First-principles data

Boron on a lattice site in AA-stacked graphite (C) (1-in-36 replacement) was studied in HSE06, where its calculated E_gap (HOMO-LUMO) equals 0.000 eV.
Within r²SCANh, a neutral nickel-on-titanium antisite in tetragonal BaTiNiAs2 in I-4m2, tetragonal (simulation box of 25 atoms) (remark: doubtful: the moment doesn't fit the electron count, so bands are partly filled on this k-mesh) is found to have a calculated E_gap (HOMO-LUMO) of 0.000 eV, a total magnetic moment per cell of 3.75 Bohr magnetons and a maximum atom-resolved spin moment of 0.763 Bohr magnetons.